When the F-decorated V_O near the interface between SiO2 and the polar GaN surfaces (1.4 Å into the amorphous SiO2 from interface 2, the N face, (000-1), of GaN against SiO2) is calculated with r2SCAN (remark: one site in one model; includes a wider rearrangement of the stack; not checked against measurements), the F passivation (binding) energy vs. interstitial F at 4.2 Å depth in amorphous SiO2, E_F − E_V = 0 in GaN, positive if bound is 1.68 eV and the E_bind(F) referenced to F interstitial 4.2 Å deep in a-SiO2, E_F = (E_V + E_C)/2 of GaN, positive for binding is 1.68 eV.